Computed values

Ca₂₃HgSb₈B₈O₂₄ [#143] by r²SCANh -> formation energy from the elements -2.57 eV atom⁻¹
MnNi2 [Immm] by r2SCAN meta-GGA -> formation energy from the elements -0.13 eV atom⁻¹